1. Si-Si scission by HF(aq) (Si model cluster: Si(SiH<sub>3</sub>)<sub>2</sub>(OH)-SiH<sub>3</sub>), associative pathway, 3 additional explicit waters, etchant concentration 1 mol/L: r2SCAN-D4/SMD//B3LYP-D4 (remark: this method missed its lab check; the change with temperature is unreliable) lg(k/s⁻¹) per bond from Eyring theory at 80 °C and c(etchant) = 1 mol/L -2.3
2. Si–Cl cleavage of SiCl<sub>3</sub>-Cl by F⁻ (in water), associative pathway, 3 additional explicit waters, etchant concentration 1 mol/L: PBE0-D3(BJ)/SMD//B3LYP-D4 (remark: this method missed its lab check; the change with temperature is unreliable; rough, as its top isn't a saddle) lg(k/s⁻¹) per bond from Eyring theory at 80 °C and c(etchant) = 1 mol/L 4.6
3. the aqueous cleavage of the Si-N bond of Si(NH2)2(OH)-NHSiH3 (a cluster model of silicon nitride) by H2O2 (keeping its O-O bond), 3 further explicit waters, etchant at 1 mol/L, associative path: LC-ωPBE-D3(BJ)/SMD//B3LYP-D4 (remark: this method missed its lab check; the change with temperature is unreliable; ωB97M-V's Si-N barriers are far below those from measured etch rates) lg(k/s⁻¹) per bond from Eyring theory at 80 °C and c(etchant) = 1 mol/L 2.0
4. Hf–N hydrolysis step in wet etching of surface-oxidized hafnium nitride by aqueous acid (H<sub>3</sub>O⁺ on the Hf(OH)<sub>3</sub>-NHHf(OH)<sub>3</sub> cluster), 1 M etchant, +3 explicit H2O, hydrolytic cleavage: r2SCAN-D4/SMD//B3LYP-D4 (remark: this method missed its lab check; the change with temperature is unreliable; rough, as its top isn't a saddle; the metal has fewer neighbors than in many solids, so may react far more easily than its film; the metal may hold too few waters; ωB97M-V's barriers on metals are below measured ones; forms with a further bridge, which can be much lower, were left out) lg(k/s⁻¹) per bond from Eyring theory at 80 °C and c(etchant) = 1 mol/L 5.0, lg(k/s⁻¹) per bond from Eyring theory at 160 °C and c(etchant) = 1 mol/L 6.6
5. Si-Si bond cleavage in Si(OH)<sub>3</sub>-SiH<sub>3</sub> (a cluster model of silicon) by HF<sub>2</sub>⁻ in aqueous solution, associative pathway, 2 additional explicit waters, etchant concentration 1 mol/L: ωB97M-V/C-PCM//B3LYP-D4 (remark: this method missed its lab check; the change with temperature is unreliable) lg(k/s⁻¹) per bond from Eyring theory at 80 °C and c(etchant) = 1 mol/L 5.0
6. aqueous cleavage of the Si-N bond of Si(OH)3-NH2 (a cluster model of silicon nitride) by acetic acid, associative pathway, 3 additional explicit waters, etchant concentration 1 mol/L: LC-ωPBE-D3(BJ)/SMD//B3LYP-D4 (remark: this method missed its lab check; the change with temperature is unreliable; ωB97M-V's Si-N barriers are far below those from measured etch rates) lg(k/s⁻¹) per bond from Eyring theory at 80 °C and c(etchant) = 1 mol/L 8.1
7. wet-etch step in which aqueous OH⁻ cleaves the Ge-H bond of the Ge cluster model GeH(GeH<sub>3</sub>)<sub>2</sub>-H, no further explicit waters, etchant at 1 mol/L, direct path with no adduct: PBE0-D3(BJ)/SMD//B3LYP-D4 (remark: this method missed its lab check; the change with temperature is unreliable; rough, as its top isn't a saddle; with so few waters the separated reactants lie too high, so the etchant seems too reactive; ωB97M-V's barriers for Ge and SiGe are far above those from measured etch rates) lg(k/s⁻¹) per bond from Eyring theory at 80 °C and c(etchant) = 1 mol/L -0.2
8. H<sub>3</sub>PO<sub>4</sub>-induced splitting of the Si–N bond in a water-solvated silicon nitride cluster (Si(NHSiH<sub>3</sub>)<sub>2</sub>(NH<sub>2</sub>)-NH<sub>2</sub>), associative pathway, 3 additional explicit waters, etchant concentration 1 mol/L: LC-ωPBE-D3(BJ)/SMD//B3LYP-D4 (remark: this method missed its lab check; the change with temperature is unreliable; ωB97M-V's Si-N barriers are far below those from measured etch rates) lg(k/s⁻¹) per bond from Eyring theory at 80 °C and c(etchant) = 1 mol/L 9.2, lg(k/s⁻¹) per bond from Eyring theory at 160 °C and c(etchant) = 1 mol/L 7.8